DFT results

Compound, Symmetry, Functional, m_e* [m0]
Sr₄PbO₅, "I4, no. 79", DFT-r2SCAN, 0.81
Ba₂UO₅, "C2/c, no. 15", DFT-r2SCAN, 36.00
BiScS₂, "P1, no. 1", r2SCAN+rVV10, 0.53
Ba3Al10GeO20, C2/m, DFT-r2SCAN, 0.43
Tl₃ZnBr₅, "I4/mcm, no. 140", r2SCAN+rVV10, 0.86
ScWF6, R-3, r2SCAN+U, 14.00
Ag₃BiCl₇, "Cm, no. 8", r2SCAN+rVV10, 20.00
C₁₆H₁₃NO₇Zn, "P1̄, no. 2", r2SCAN+rVV10, 8.40
Ag₃VS₄, "C2/c, no. 15", DFT-r2SCAN, 1.10
NaGaSn₂Br₆, "R3, no. 146", r2SCAN+rVV10, 1.10
AgFeO2, C2/c, r2SCAN+U, 1.40
Cs₃TlV₂Br₉, "C2/m, no. 12", r2SCAN+U+rVV10, 33.00
RbAgZrSe₂S, "P2₁/m, no. 11", r2SCAN+rVV10, 0.78
K₂CaVCl₆, "Fm3̄m, no. 225", r2SCAN+U+rVV10, 2.10
Ca₆HfO₈, "Fm3̄m, no. 225", DFT-r2SCAN, 0.77
C8H10CdK2N2, C2/c, r2SCAN+rVV10, 3.50
VO₂, "P1̄, no. 2", r2SCAN+U, 5.40
K2NiCl4, I4/mmm, r2SCAN+U+rVV10, 2.50
K4NaCuO2S, P4/mmm, r2SCAN+rVV10, 0.70
Y₄AlSbS₉, "Aea2, no. 41", DFT-r2SCAN, 2.60
CuP₁₀, "P1̄, no. 2", r2SCAN+rVV10, 0.61
Na₂ZnAlF₇, "Imma, no. 74", DFT-r2SCAN, 0.56
Rb2ThI2Cl4, I4/mmm, r2SCAN+rVV10, 17.00
CsLiPb₂Br₆, "R3, no. 146", r2SCAN+rVV10, 0.73
LiBaGaSb₂, "I4̄m2, no. 119", r2SCAN+rVV10, 0.07
C₉H₁₂INO₃, "P2₁, no. 4", r2SCAN+rVV10, 6.70
CsAc(CO₃)₂, "C2/c, no. 15", DFT-r2SCAN, 1.40
K₂FeP₂O₆, "C2/m, no. 12", r2SCAN+U, 22.00
KTlOsF₆, "C2, no. 5", DFT-r2SCAN, 21.00
CuICl, "P1̄, no. 2", r2SCAN+rVV10, 1.40
SrS₃O₉, "P2₁, no. 4", DFT-r2SCAN, 25.00
BiScO₃, "R3̄, no. 148", DFT-r2SCAN, 0.87